First-principles data

- Pt1 S6 Ta2 (C2/m, #12): rVV10 electronic density of states near the Fermi level (within about 0.2 eV) 0.129 states/eV per atom, G_VRH 25.24 GPa, E_VRH 64.69 GPa, Voigt-Reuss-Hill Poisson ratio ν_VRH 0.281
- Ca4Zn3In (I4/mmm), (100) surface, 13.0 Å film: LDA electronic density of states near the Fermi level (within about 0.2 eV) 0.696 states/eV per atom
- Co3 Ga2 Ge2(1 0 0) slab (Immm, #71), 5.8 Å film: optB88-vdW electronic density of states near the Fermi level (within about 0.2 eV) 0.945 states/eV per atom
- C1 Ge3(1 0 0) slab (Imm2, #44), 9.3 Å film: AM05 electronic density of states near the Fermi level (within about 0.2 eV) 0.354 states/eV per atom
- In1 Lu2 Ni2, (100) film, about 7 Å thick, with Sc for the outermost Lu: PBEsol electronic density of states near the Fermi level (within about 0.2 eV) 0.728 states/eV per atom
- In4 Pd1(1 0 1) slab (P4/nbm, #125), 6.4 Å film: rMS-RPBEl electronic density of states near the Fermi level (within about 0.2 eV) 0.455 states/eV per atom
- Al8 In1 (I4/mmm, #139): LDA electronic density of states near the Fermi level (within about 0.2 eV) 0.424 states/eV per atom
- Pd8AuSn2 (C2/m), (100) surface, 13.3 Å film: PBEsol electronic density of states near the Fermi level (within about 0.2 eV) 0.540 states/eV per atom